DFT results

a mean-field microkinetic model on optB88-vdW//rev-vdW-DF2 (worse than guessing on published processes) gives TaSi2-on-TaSi2(10-12) thermal ALD (Si-terminated starting surface, TaBr5 pulse, then SiHCl3 pulse, then H2 pulse) (doses: 10 Pa for 2 s then 100 Pa for 10 s then 100 Pa for 10 s, with 5 s purges) (remark: this model missed its lab check; some by-products' volatility is assumed; saturation is unsure, as dense layers rebuild the surface; etching; that may be false, as this functional puts deposition too far uphill; the amount may depend on the film's assumed reach) a net GPC (Si, 400 °C) of -10 atoms/nm² and a net GPC (Ta, 400 °C) of -5.0 atoms/nm². a mean-field microkinetic model on r2SCAN+rVV10//rev-vdW-DF2 (worse than guessing on published processes) predicts that thermal ALD of TiSi2 on Si-terminated C49-TiSi2(021) (axes a < c < b) from TiBr4, then SiH4, then H2 (doses: 10 Pa for 2 s then 100 Pa for 10 s then 100 Pa for 10 s, with 5 s purges) (remark: this model missed its lab check; some by-products' volatility is assumed; self-limited growth) has a net GPC (Si, 400 °C) of 1.9 atoms/nm² and a net GPC (Ti, 400 °C) of 0.95 atoms/nm². a mean-field microkinetic model on r2SCAN+rVV10//rev-vdW-DF2 (worse than guessing on published processes) gives thermal ALD of WSi2 on Si-terminated tetragonal WSi2(112) from WOCl4, then Si2H6 (doses: 10 Pa for 2 s then 100 Pa for 10 s, with 5 s purges) (remark: this model missed its lab check; some by-products' volatility is assumed; saturation is unsure, as dense layers rebuild the surface; no growth of WSi2, with solid SiO2 favoured; that may be false, as this functional puts deposition too far uphill) a net GPC (Si, 400 °C) of 0.00 atoms/nm² and a net GPC (W, 400 °C) of 0.00 atoms/nm².